DFT results

With PET-OMAD-S (machine-learned potential), we obtain for P substituting for C in ZnSiCS (space group R3m) (1 in 7) a substitutional energy of -1.70 eV.
Calculations on a neutral N vacancy (site 1 of 3) in Ga5AlN5P (space group R3) (24-atom cell, from the pure elements) with MACE-MPA-0 (machine-learned potential) yield a ΔEf of 2.26 eV.